First-principles data

PF* → F* + P* on Al/Rh-terminated RhAl(110) was studied in RPBE//rev-vdW-DF2 (remark: not checked against measurements), where its surface reaction energy ΔE, each adsorbate in its own cell equals -0.15 eV.

the reaction SiBrI2* → SiBrI* + I* on Si-terminated Mo3Si(110) was studied in RPBE//rev-vdW-DF2 (remark: not checked against measurements), where its surface reaction energy ΔE, each adsorbate in its own cell equals 0.00 eV.

The reaction Si-O + H2 → Si-H + H-O of one molecule with one Si-O bond in phosphosilicate glass with one P to eight Si (modelled as Si32P4O74) (at one 1.63 Å bond picked for a low transition state, with the attacked Si bonded to 4 O, and the leaving O to 2 Si at an angle of 127° to the bond) was studied in PBE0-D3(BJ) on r2SCAN+rVV10 geometries (remark: the same calculation in r2SCAN+rVV10 missed its lab check on reaction energies; the glass is a bond-switching model), where its energy change on reaction, starting from the free gas and the gas-free glass (negative when favoured) equals 0.84 eV.

the reaction H2* + Cl* → HCl* + H* on Ru(0001) precovered with 6.9 Cl per nm² (1.02 nm² cell) was studied in RPBE//rev-vdW-DF2 (remark: not checked against measurements; an adsorbed state may be short-lived), where its surface reaction energy ΔE, each adsorbate in its own cell equals -0.22 eV.

Within HSE06-D3(BJ)//r2SCAN+rVV10, the reaction NH2* → NH* + H* (decomposition of an adsorbed fragment; the group's H moves to a surface C atom that is two bonds from its site) at two neighbouring top atoms (C-NH2 and bare C) on 4H-SiC(000-1), otherwise H-terminated (A = 0.98 nm² per surface cell) (remark: not checked against measurements) is found to have an energy of reaction of -0.35 eV.

Within rev-vdW-DF2, the elementary step HCO* → CH* + O* on CoSi(100) (Co/Si termination, Si precoverage 13.7 nm⁻²) (in-plane cell area 1.17 nm²) (remark: not checked against measurements; the surface itself rearranges) is found to have a surface reaction energy ΔE, each adsorbate in its own cell of -1.10 eV.

Within optB88-vdW//rev-vdW-DF2, the reaction cyclo[CH(SiCl3)CHCHCHCH]* → (Cp)* + SiCl3* on Si-terminated TaSi2(10-12) (remark: not checked against measurements) is found to have a surface reaction energy ΔE, each adsorbate in its own cell of -0.24 eV.

AlH(CH3)2F(ads) + TiF3(ads) → Al(CH3)2F(ads) + TiHF3(ads) on Al-terminated γ-TiAl(110) was studied in RPBE//rev-vdW-DF2 (remark: this method puts whole depositions too far uphill; may include the slab's own magnetism), where its surface reaction energy ΔE, each adsorbate in its own cell equals -0.33 eV.